Calculated properties

hexagonal MgTi4InN2 (space group P-6m2, No. 187) by HSE12 -> density of electronic states g(E) within roughly 0.4 eV on either side of the Fermi level 0.346 states/eV per atom
hexagonal Ni6InSb (space group P-6m2, No. 187) by DFT-HSE06 -> density of electronic states g(E) within roughly 0.4 eV on either side of the Fermi level 0.443 states/eV per atom
monoclinic Y3Cu2Zn4(110) slab (space group C2/m, No. 12), 7.9 Å thick film by HSE03 -> density of electronic states g(E) within roughly 0.2 eV on either side of the Fermi level 0.776 states/eV per atom
orthorhombic TiVO4(110) slab (space group C2221, No. 20), 13.8 Å thick film by HSEsol -> calculated band-gap energy 1.3 eV
ScAlO3 perovskite, Rh dopant on a Sc site (RhSc), 1-in-8 replacement by SevenNet-l3i5+D3(BJ) (machine-learned potential) -> energy of substitution 8.5 eV
NiO2 (space group R-3m), sheet, 2 layers by MACE-MPA-0+D3(BJ) (machine-learned potential) -> cleaving energy 0.3 J m-2
rhombohedral Na2MnSnBr6 (space group R3, No. 146), neutral Na on the Sn site (NaSn), pure-element reservoirs, 40-atom supercell by SevenNet-l3i5 (machine-learned potential) -> E_f -1.7 eV
tetragonal YPtAg2(100) slab (space group I4/mmm, No. 139), 4.0 Å thick film by DFT-HSE06 -> density of electronic states g(E) within roughly 0.2 eV on either side of the Fermi level 0.526 states/eV per atom
Nb3Zn (space group Pm-3n), neutral C interstitial, 32-atom cell by HSE12s -> density of electronic states g(E) within roughly 0.4 eV on either side of the Fermi level 0.836 states/eV per atom
tetragonal B5N2P2As (space group I-4m2, No. 119), Si dopant on a B site (SiB) (next to 2 N), 1-in-25 replacement by DFT-PBEsol -> energy of substitution 1.2 eV
Mo3S5Te, Se dopant on a S site (SeS) (site 3 of 5) in a sheet, 1-in-15 replacement by DFT-r2SCAN (remark: doubtful) -> VBM depth below vacuum 5.4 eV
monoclinic In4AsNSb2 (space group Pm, No. 6) by N12 -> volume per atom 27 A^3/atom
orthorhombic Ga3As2Sb(110) slab (space group Cmc21, No. 36), 8.1 Å thick film by DFT (LDA) -> electron affinity χ 3.9 eV
tetragonal Tl2SeBr6(101) slab (space group I4/m, No. 87), 17.7 Å thick film by DFT-r2SCAN -> electron affinity χ 4.8 eV
monoclinic Hf3S3Se2Te (space group Cm, No. 8) by r2SCAN+rVV10 -> heat of formation -1.4 eV/atom
tetragonal SrRhCoAs2(100) slab (space group I-4m2, No. 119), 3.9 Å thick film by HSE12 (remark: doubtful) -> electron work function 4.8 eV